DFT results

We ran r2SCAN+rVV10 on ScInSe3 (scandium indium selenide) (Cmc21) and found that its minimum splitting between the top two valence bands near the VBM is 0.15 eV, its smallest principal effective mass of holes is 0.27 mₑ, its hole effective mass in the heaviest direction is 2.04 mₑ, its splitting between the spin-up and spin-down valence band maxima is 0.00 eV and its energy separation between the highest and second-highest valence bands at the VBM k-point is 0.23 eV.
When YRhO3 (yttrium rhodium oxide) (Pnma) is calculated with r2SCAN meta-GGA, the minimum splitting between the top two valence bands near the VBM is 0.00 eV, the smallest principal effective mass of holes is 1.70 mₑ, the hole effective mass in the heaviest direction is 3.86 mₑ, the splitting between the spin-up and spin-down valence band maxima is 0.00 eV and the energy separation between the highest and second-highest valence bands at the VBM k-point is 0.14 eV.